First-principles data

calcium and silicon co-doped zinc blende GaN, 8.33 at.% Ca and 8.33 at.% Si on the cation sublattice, σ = 0, single SQS configuration, Ga$_{40}$Ca$_{4}$Si$_{4}$N$_{48}$ by r2SCAN (remark: the same calculation in HSE06 missed its lab check) -> calculated band gap (counting any defect levels) 1.8 eV
Al-substituted polar orthorhombic Hf$_{0.5}$Zr$_{0.5}$O$_{2}$ with Al on 6.25% of cation sites and 1.56% of the O sites vacant to compensate it, (111) film, biaxial strain ε = 0%, one quasi-random cation arrangement in a Hf$_{15}$Zr$_{15}$Al$_{2}$O$_{63}$ cell by HSE06 on r2SCAN+rVV10 geometries (remark: not checked against measurements) -> calculated band gap (counting any defect levels) 5.2 eV
zinc and silicon co-doped zinc blende AlN, 25 at.% Zn and 25 at.% Si on the cation sublattice, σ = 0, single SQS configuration, Al$_{24}$Zn$_{12}$Si$_{12}$N$_{48}$ by HSE06 on r2SCAN+rVV10 geometries (remark: this method missed its lab check) -> calculated band gap (counting any defect levels) 3.2 eV
a stack of MoS2, MoS2 and WS2 (bottom to top) in AbA BcB CbC stacking, sites lettered from the bottom, anions in capitals, strained to a common lattice by optB86b-vdW (remark: not checked against measurements) -> calculated band gap 1.1 eV
monoclinic P21/c HfO$_{2}$ with 18.8% cation-site Lu doping and 4.69% of O sites vacant for charge compensation, σ = 0, single SQS configuration, Hf$_{26}$Lu$_{6}$O$_{61}$ by HSE06 on r2SCAN+rVV10 geometries (remark: not checked against measurements) -> calculated band gap (counting any defect levels) 5.2 eV
P21/c ZrO$_{2}$ with 6.25% of the cations replaced by Si, Zr$_{30}$Si$_{2}$O$_{64}$ SQS supercell, one configuration, matched to the polar phase's (001) plane at +1% biaxial strain, own lowest-energy orientation by HSE06 on r2SCAN+rVV10 geometries (remark: not checked against measurements) -> calculated band gap (counting any defect levels) 5.5 eV
Pbca Hf$_{0.5}$Zr$_{0.5}$O$_{2}$ with 6.25% Ge cation-site substitution and 3.12% uncompensated O-site vacancies, σ = 0, single SQS configuration, Hf$_{15}$Zr$_{15}$Ge$_{2}$O$_{62}$ by PBEsol (remark: not checked against measurements) -> calculated band gap (counting any defect levels) 2.6 eV
tetragonal (P42/nmc) Hf0.5Zr0.5O2 with Mg on 3.12% of the cation sites and compensating vacancies on 1.56% of the O sites, clamped to the polar phase's (001) plane at 0% biaxial strain, in its own lowest orientation, one quasi-random Zr16Hf15MgO63 cell by r2SCAN (remark: not checked against measurements) -> calculated band gap (counting any defect levels) 4.6 eV
non-polar orthorhombic (Pbcn) HfO2 with Ce on 12.5% of the cation sites, with the dopants clustered on neighbouring sites, Hf$_{28}$Ce$_{4}$O$_{64}$ supercell, zero stress by PBEsol (remark: not checked against measurements) -> calculated band gap (counting any defect levels) 2.1 eV
polar orthorhombic (Pca21) Hf0.5Zr0.5O2 with Sn on 18.8% of the cation sites, stress-free, one quasi-random Hf13Zr13Sn6O64 cell, uniform polarization reversal with the polar and spacer layers swapping roles by HSE06 on r2SCAN+rVV10 geometries -> calculated band gap (at the transition state) 5.6 eV
180° wall between polar domains on the (31$\bar{4}$0) plane of wurtzite SiC, IDB* with kinks 3.5 u.c. apart, migration step = shift of the existing kinks, -4% biaxial strain ⊥ c by r2SCAN+rVV10 (remark: not checked against measurements; small changes of the gap are unreliable) -> calculated band gap (of a single domain, on the supercell's k-mesh) 2.1 eV, calculated band gap (with the walls, on the supercell's k-mesh) 2.3 eV, valence band edge relative to a single domain's -0.05 eV, conduction band edge relative to a single domain's 0.11 eV
wurtzite GaN alloyed with Ca and Hf at 4.17% and 4.17% of the cation sites, respectively, σ = 0, single SQS configuration, Ga$_{44}$Ca$_{2}$Hf$_{2}$N$_{48}$ by HSE06 (remark: this method missed its lab check) -> calculated band gap (counting any defect levels) 3.1 eV
tetragonal (P42/nmc) phase of HfO$_{2}$ doped with Al on 6.25% of cation sites, with 1.56% of the O sites vacant for charge compensation, Hf$_{30}$Al$_{2}$O$_{63}$ SQS supercell, one configuration, matched to the polar phase's (001) plane at 0% biaxial strain, own lowest-energy orientation by HSE06 on r2SCAN+rVV10 geometries (remark: not checked against measurements; the tetragonal cell is distorted, and is tetragonal only on average) -> calculated band gap (counting any defect levels) 5.9 eV
In-substituted wurtzite Al$_{0.67}$Sc$_{0.33}$N (8.33% cation-site substitution), σ = 0, single SQS configuration, Al$_{28}$Sc$_{16}$In$_{4}$N$_{48}$ by LDA (remark: the same calculation in HSE06 missed its lab check) -> calculated band gap (counting any defect levels) 3.2 eV
tetragonal (P42/nmc) ZrO2 with Nd on 18.8% of the cation sites and compensating vacancies on 4.69% of the O sites, stress-free, one quasi-random Zr26Nd6O61 cell by HSE06 on r2SCAN+rVV10 geometries (remark: not checked against measurements; the tetragonal cell is distorted, and is tetragonal only on average; nearer to cubic than to tetragonal; 4f levels left out) -> calculated band gap (counting any defect levels) 5.3 eV
Zn/Hf co-doped rocksalt GaN with 25% Zn and 25% Hf on the cation sites, σ = 0, single SQS configuration, Ga$_{24}$Zn$_{12}$Hf$_{12}$N$_{48}$ by r2SCAN (remark: the same calculation in HSE06 missed its lab check) -> calculated band gap (counting any defect levels) 2.0 eV
zinc blende AlN doped with 41.7% In on the cation sites, σ = 0, single SQS configuration, Al$_{28}$In$_{20}$N$_{48}$ by HSE06 on r2SCAN+rVV10 geometries (remark: this method missed its lab check) -> calculated band gap (counting any defect levels) 2.6 eV
ZrO$_{2}$:(Ca,Mo) in the polar Pca2₁ phase, on 3.12% and 3.12% of cation sites respectively, zero stress, single Zr$_{30}$CaMoO$_{64}$ SQS, homogeneous polarization switching via Pbcm, O ions crossing the cation planes by HSE06 on r2SCAN+rVV10 geometries -> calculated band gap (at the transition state) 3.1 eV
In-substituted polar orthorhombic ZrO$_{2}$ with In on 12.5% of cation sites and 3.12% of the O sites vacant to compensate it, σ = 0, single SQS configuration, Zr$_{28}$In$_{4}$O$_{62}$ by HSE06 (remark: not checked against measurements) -> calculated band gap (counting any defect levels) 5.0 eV
tetragonal (P42/nmc) phase of ZrO$_{2}$ doped with Sr on 6.25% of cation sites, with 3.12% of the O sites vacant for charge compensation, σ = 0, single SQS configuration, Zr$_{30}$Sr$_{2}$O$_{62}$ by HSE06 on r2SCAN+rVV10 geometries (remark: not checked against measurements) -> calculated band gap (counting any defect levels) 5.7 eV
Sc-substituted wurtzite AlN (45.8% cation-site substitution), σ = 0, single SQS configuration, Al$_{26}$Sc$_{22}$N$_{48}$ by HSE06 (remark: this method missed its lab check) -> calculated band gap (counting any defect levels) 4.2 eV
Hf$_{0.5}$Zr$_{0.5}$O$_{2}$:Gd,Sc (P21/c monoclinic), Gd on 6.25% and Sc on 6.25% of cation sites, compensating vacancies on 3.12% of O sites, σ = 0, single SQS configuration, Hf$_{14}$Zr$_{14}$Gd$_{2}$Sc$_{2}$O$_{62}$ by HSE06 (remark: not checked against measurements; 4f levels left out) -> calculated band gap (counting any defect levels) 5.3 eV
monoclinic ZrO$_{2}$, space group P21/c, lattice-matched to the polar phase's (101) plane under +1% biaxial strain, in its own preferred orientation by energy by LDA (remark: not checked against measurements) -> calculated band gap 3.9 eV
HfO$_{2}$:Ti (Pca2₁, Ti on 18.8% of cation sites), σ = 0, single SQS configuration, Hf$_{26}$Ti$_{6}$O$_{64}$ by HSE06 on r2SCAN+rVV10 geometries (remark: not checked against measurements) -> calculated band gap (counting any defect levels) 4.3 eV